Computed values

compound	space group	case	theory	remark	surface energy per unit area [J/m2]
C6N4	P21/c	(001) surface	r2SCAN+rVV10	-	0.13
half-Heusler ScNiSb	F-43m	(100) surface, no spin	DFT (r2SCAN)	-	1.55
Rh7In3	P21/m	(010) surface	DFT (r2SCAN)	-	1.59
LiNi3AlO5	Cm	(010) surface plane	r2SCAN+U	-	1.00
CdZn4O5	Cc	(50-2) surface plane	DFT (r2SCAN)	-	1.10
Rb2Pb4O7	P-1	(010) surface plane	DFT (r2SCAN)	-	0.31
LaTa3O9	P2_1/m	(101) surface plane	DFT (r2SCAN)	-	0.66
Ti3Pd2	P4/mmm	(001) surface plane	DFT (r2SCAN)	-	1.88
orthorhombic perovskite CdHfO3	-	(001) surface plane	DFT (r2SCAN)	-	1.35
Sc2CuGa8	P4/mmm	(113) surface plane	DFT (r2SCAN)	-	0.80
MnFe6Co5	Cmmm	(131) surface plane	DFT (r2SCAN)	-	2.72
Sc5ZrN4	C2/m	(001) surface	r2SCAN+rVV10	-	2.03
BaIn2Se4	Fddd	(113) surface plane	r2SCAN+rVV10	-	0.52
Gd3RuO7	Cmcm	(111) surface plane	r2SCAN+rVV10	-	1.65
TiW31	Fm-3m	(110) surface plane	DFT (r2SCAN)	-	3.51
Hf2Ni21B6	Fm-3m	(111) surface plane, spin polarization neglected	DFT (PBEsol)	-	2.58
Y2CuGeBi	P6_3/mmc	(30-38) surface plane	DFT (r2SCAN)	-	1.16
BaHg	Pm-3m	(110) surface plane	DFT (r2SCAN)	-	0.46
TaW3	Immm	(112) surface plane	DFT (r2SCAN)	-	3.38
MgCd3S4	Pmn21	(100) surface	r2SCAN+rVV10	-	0.60
Dy12Ge5S28	P1	(01-1) surface plane	r2SCAN+rVV10	-	0.78
SrLaAgS3	C2/m	(20-1) surface plane	DFT (r2SCAN)	-	0.62
sulvanite-type Cu3TaSe4	-	(100) surface plane	DFT (r2SCAN)	-	0.45
Sr5Ta4O15	P-3m1	(10-13) surface	DFT (r2SCAN)	-	1.13
Ti2FeCoSb2	R3m	(11-20) surface plane	DFT (r2SCAN)	-	1.65
Ca3Pd6Bi5	Immm	(011) surface	DFT (r2SCAN)	perhaps lowered by a distortion	0.60
monoclinic Gd2MoO6	-	(221) surface plane	r2SCAN+U+rVV10	-	1.09
HoPO4	P2_1/c	(110) surface plane	DFT (r2SCAN)	-	0.64
AgGe32Si31	P-43m	(211) surface plane	DFT (r2SCAN)	-	1.31
W3MoSe8	P-6m2	(10-16) surface plane	r2SCAN+rVV10	may be polar	1.20
BaCdO2	Pnma	(001) surface plane	DFT (r2SCAN)	-	0.91
Li2CdSiO4	Pmn2_1	(120) surface plane	DFT (r2SCAN)	-	0.76